Computed values

With r²SCAN+rVV10, we obtain for orthorhombic DyGdS<sub>2</sub>Cl<sub>2</sub> (space group Pmm2, #25) a shortest Dy–Cl bond length of 2.66 Å, a shortest Gd–Cl bond length of 2.69 Å, a shortest Dy–S bond length of 2.72 Å and a shortest Gd–S bond length of 2.72 Å. With r²SCAN+U, we obtain for Tl2Cu3(SeO3)4 (space group P-1) a shortest Se–O bond length of 1.64 Å, a shortest Cu–O bond length of 1.92 Å and a shortest Tl–O bond length of 2.78 Å. Calculations on rhombohedral UBi<sub>3</sub>Rb<sub>3</sub>S<sub>8</sub> (space group R-3m, #166) with r²SCAN+rVV10 yield a shortest U–S bond length of 2.73 Å, a shortest Bi–S bond length of 2.83 Å and a shortest Rb–S bond length of 3.30 Å. Calculations on monoclinic Y<sub>6</sub>PN<sub>2</sub>S<sub>3</sub> (space group C2/m, #12) with r2SCAN yield a shortest Y–N bond length of 2.43 Å, a shortest Y–P bond length of 2.68 Å and a shortest Y–S bond length of 2.70 Å. With r2SCAN, we obtain for Au4Ga2Sn (space group Cmmm) a shortest Au–Ga bond length of 2.56 Å and a shortest Au–Sn bond length of 2.92 Å. With r2SCAN, we obtain for orthorhombic Au<sub>5</sub>PdY<sub>6</sub> (space group Cmmm, #65) a shortest Y–Au bond length of 3.05 Å and a shortest Y–Pd bond length of 3.07 Å. With r2SCAN, we obtain for monoclinic CdRbB<sub>3</sub>O<sub>6</sub> (space group C2/c, #15) a shortest B–O bond length of 1.32 Å, a shortest Cd–O bond length of 2.17 Å and a shortest Rb–O bond length of 2.89 Å. With r2SCAN, we obtain for rhombohedral PdRu<sub>3</sub>Y<sub>2</sub> (space group R-3m, #166) a Ru–Ru nearest-neighbor distance of 2.61 Å, a shortest Ru–Pd bond length of 2.73 Å and a shortest Y–Ru bond length of 3.08 Å.